Simulation summary

With hybrid DFT (HSE06), we obtain for tantalum in an interstitial position (Ta_i) in monoclinic HfO2 in P2_1/c (charge 0, spin 1/2, about C1 symmetry, nucleus: Hf with 7 O at 2.03 to 2.26 Å, 5.19 Å from the atom with the most spin) (remark: hardly checked against measurements for such a metal; the orbital term is left out, and may be large; the isotropic part lacks core polarization) a ¹⁷⁷Hf HFC principal value A_ii (lowest in magnitude) of 10.4 MHz, a ¹⁷⁷Hf HFC principal value A_ii (second largest in magnitude) of 10.6 MHz and a hafnium-177 hyperfine interaction tensor eigenvalue farthest from zero of 11.9 MHz.